First-principles data

crystal	symmetry	case	functional	result
Al3P2As	P3m1	uniaxial strain ε = +0.75% along [0001]	PBE0	calculated band gap 2.74 eV
Nb2SiC	P4/mmm	+2% biaxial strain in the (001) plane, other dimensions held	DFT (r2SCAN)	calculated band gap 0.00 eV
In2AsSb	P-4m2	-	DFT (PBE)	formation energy -0.17 eV/atom
SrMnCO2	Pmmm	-	DFT (PBEsol)	formation energy -1.05 eV/atom